Task: estimate the ωB97M-V//ωB97X-D3(BJ) result for the reactant adduct in the vapor-phase protolysis step SiH₃N(CH₃)₂ + CH₃C(O)OH → SiH₃OC(CH₃)(O) + HN(CH₃)₂ (multiplicity = 1) (remark: not checked against measurements).
Answer: enthalpy at 298 K relative to the separated reactants -37.0 kJ/mol

Task: estimate the r2SCAN+rVV10 result for the reaction Ga(C2H5)3(g) + H* → Ga(C2H5)2* + C2H6(g) (exchange with a surface group; the molecule's C atom bonds to the surface group's H atom, and the rest of the molecule stays on the surface) at a surface P atom on H-covered GaP(001)-2×2 (one H on each dimer, 1.18 nm² cell).
Answer: zero-point correction to the activation barrier (from the adsorbed state) -0.06 eV, zero-point correction to the transition-state energy (relative to the separated reactants) -0.06 eV, zero-point correction to the adsorption energy before reaction 0.01 eV and zero-point correction to the reaction energy (from the separated reactants to the separated products) 0.07 eV

Q: What does harmonic transition-state theory on rev-vdW-DF2 give for the surface reaction H₂O₂(ads) → 2 OH(ads) on Rh(111) with 1.9 preadsorbed Cp ligands per nm² (A = 1.57 nm²) (remark: this method missed its lab check on clean surfaces' barriers)?
A: The log10 of the forward rate constant in s⁻¹ (200 °C) is 12.9, the log10 of the forward rate constant in s⁻¹ (300 °C) is 12.9, the log10 of the forward rate constant in s⁻¹ (400 °C) is 12.9 and the log10 of the backward rate constant in s⁻¹ (300 °C, per site at unit coverages) is -10.4.

Q: What does RPBE//rev-vdW-DF2 give for the reaction SiH3CH3* → CH3* + SiH3* on Si-terminated NiSi2(111) precovered with 5.2 CH3 per nm² (1.15 nm² cell)?
A: The reverse activation barrier from the separately adsorbed products is 2.15 eV and the energy of the transition state relative to the gas-phase reactant is 2.58 eV.

Task: estimate the DFT (PBEsol) result for the band of the antisymmetric N-H stretch of weakly hydrogen-bonded NH2 bonded to Hf and Si (the lower in wavenumber of 2 such; one mode per cell) at the reacting site before the step N-HfCl(NH2)2* + NH3 → N-Hf(NH2)3* + HCl (earlier: HfCl4 binds at N-H and loses Cl as HCl, then NH3 replaces the grafted group's Cl with NH2, releasing HCl (twice)) on β-Si₃N₄(0001) with NH₂ and NH coverages of 6.0 and 6.0 nm⁻² (simulation cell of 1.5 nm²) (remark: not checked against measurements).
Answer: infrared intensity (per cell, field normal to the surface) 19 km/mol

Q: What does LAK ΔSCF on r2SCAN geometries give for an O atom (of a hydroxyl; neighbours Ga at 1.93 Å (which has 4 O), In at 2.16 Å (6 O); H at 0.979 Å; 0.98 Å from the defect) at interstitial H (charge -1; as a hydroxyl; nearest metals In at 2.5 Å, Ga at 2.6 Å, Ga at 2.6 Å, In at 3.0 Å and Ga at 3.2 Å) in amorphous In-Ga oxide (In:Ga = 1:5) (remark: a learned potential made the glass; metals trap two of the electrons, and in HSE06 such forms are almost never as stable as charge +1; without the cell's charged background, about 0.2 eV higher per unit of positive charge)?
A: The core-level O 1s binding-energy shift (relative to its element's mean in the defect-free film) is 1.02 eV.

Q: What does DFT (r2SCAN) give for Mn migration by the vacancy mechanism in ZrC (space group Fm-3m) (on C's site, paired with a vacancy of C) (remark: not checked against measurements; a lower path may be missing; activation energies built on it missed their lab check)?
A: The migration barrier (in all three dimensions) is 2.42 eV and the top of the highest hop in which the guest moves (above the lowest guest-vacancy pair) is 2.42 eV.

Task: estimate the hybrid DFT (HSE06) result for an O atom (bonded to 1 Ga at 1.84 Å, 1 Zn at 2.16 Å and 2 In at 2.22 to 2.44 Å; 2.8 Å from the defect's centre; 3.8 Å into the amorphous InGaZnO4 from the interface) at interstitial O (charge -2; 3.6 Å into the amorphous InGaZnO4 from the interface) in a stack of amorphous SiO2 on amorphous InGaZnO4 (remark: one small model of the interface; includes a wider rearrangement of the stack).
Answer: intrinsic-atomic-orbital (IAO) charge of O (ground state) -0.91 e